Within PBEsol, the neutral Xe_i defect in lithium chloride (LiCl) (Immm) (biaxially strained by -2% in the (110) plane, cell of 32 atoms) is found to have a largest displacement of a host atom of 2.248 angstrom.
scheelite-type lutetium orthovanadate (I4_1/a) was studied in PBE, where its mean electronic dielectric constant ε∞ equals 5.084, its n∞ (orientational average) equals 2.255 and its birefringence Δn (ne − no) equals -0.123.
Within HSE06, the (11-20) face of Be1 Cd1 Hg1 Se3 (P3m1) (4.1 Å slab) is found to have a computed band gap of 2.91 eV.
Ge6 Ti2 W1 (C222) was studied in LAK, where its average DOS within approximately ±0.4 eV of the Fermi level equals 0.311 states/eV per atom.